When strontium magnesium fluoride (#36) is calculated with r²SCAN, with faces that a learned potential relaxed and DFT didn't, the formation energy of a 5 nm particle, from slabs that a learned potential relaxed and DFT didn't is -3.937 eV per atom.
When LaAl3C3 (#223) is calculated with r²SCAN, with faces that a learned potential relaxed and DFT didn't, the formation energy of a 5 nm particle, from slabs that a learned potential relaxed and DFT didn't is -0.038 eV per atom.
We ran r²SCAN, with faces that a learned potential relaxed and DFT didn't on BaCu2O2 (I41/amd) (face: (0 0 1)) and found that its formation energy of a 5 nm particle, from slabs that a learned potential relaxed and DFT didn't is -1.381 eV per atom.
We ran r²SCAN+rVV10, with faces that a learned potential relaxed and DFT didn't on ScTi2Sb (#63) and found that its formation energy of a 5 nm particle, from slabs that a learned potential relaxed and DFT didn't is -0.389 eV per atom.